Computed values

At the PBEsol on HSE06 geometries level, a Cu_i center in α-Al2O3 (charge +3, spin 1, about S6 symmetry, nucleus: Cu with 6 O at 1.92 Å, part of the defect and with the most spin) shows a N↑ − N↓ in the atom's Voronoi cell of 0.868 electrons.

According to r2SCAN on HSE06 geometries, an Au_i center in beta-Si3N4 (charge -2, spin 1/2, about Cs symmetry, nucleus: Si with 4 N at 1.68 to 1.74 Å, 5.54 Å from the atom with the most spin) (remark: this charge is never the stable one) has a N↑ − N↓ in the atom's Voronoi cell of 0.005 electrons.

At the hybrid DFT (HSE06) level, a nearest-neighbor F_C–P_Si pair in 4H-SiC (space group P63mc) (4H polytype, charge +1, spin 1/2, on the hexagonal site of Si and the quasi-cubic site of C, about C1 symmetry, nucleus: Si with 3 C at 1.86 to 1.88 Å, with the most spin) shows a N↑ − N↓ in the atom's Voronoi cell of 0.434 electrons, a spin-up minus spin-down s occupation in the atom's PAW sphere of 0.048 electrons and a l = 1 component of the spin population in the atom's PAW sphere of 0.181 electrons.

At the PBEsol on HSE06 geometries level, a nearest-neighbor Al_Si–Al_Si pair in c-Si (charge -1, spin 1/2, about D3d symmetry, nucleus: Si with 3 Si at 2.34 to 2.35 Å and 1 Al at 2.40 Å, 2.4 Å from the atom with the most spin, mean of 6 alike) shows a N↑ − N↓ in the atom's Voronoi cell of 0.028 electrons.

According to PBEsol on HSE06 geometries, a nearest-neighbor V_O–H_i pair in zircon-type HfSiO4 (charge 0, spin 1/2, about Cs symmetry, nucleus: Si with 4 O at 1.62 to 1.63 Å, 3.6 Å from the atom with the most spin) (remark: this charge is never the stable one) has a N↑ − N↓ in the atom's Voronoi cell of 0.011 electrons.

According to PBEsol on HSE06 geometries, a nearest-neighbor B_Si–P_Si pair in alpha-quartz SiO2 (charge +1, spin 1/2, about C1 symmetry, nucleus: Si with 4 O at 1.59 to 1.67 Å, 1.67 Å from the atom with the most spin) has a N↑ − N↓ in the atom's Voronoi cell of -0.003 electrons.

According to PBEsol on HSE06 geometries, a N_Si center in zincblende Si0.5Ge0.5 (space group F-43m) (an ordered alloy, charge 0, spin 1/2, about Td symmetry, nucleus: Ge with 4 Si at 2.40 to 2.41 Å, 7.05 Å from the atom with the most spin, mean of 12 alike) has a N↑ − N↓ in the atom's Voronoi cell of 0.002 electrons.

According to hybrid DFT (HSE06), a C_O center in polar orthorhombic HfO2 (space group Pca21) (charge +3, spin 1/2, on the O site with 4 Hf at a mean 2.18 Å, about C1 symmetry, nucleus: Hf with 7 O at 2.02 to 2.28 Å, 3.21 Å from the atom with the most spin) (remark: the electron may be partly the host's own) has a N↑ − N↓ in the atom's Voronoi cell of 0.011 electrons, a spin-up minus spin-down s occupation in the atom's PAW sphere of 0.001 electrons, a l = 1 component of the spin population in the atom's PAW sphere of 0.001 electrons and a Nd↑ − Nd↓ in the atom's PAW sphere of 0.009 electrons.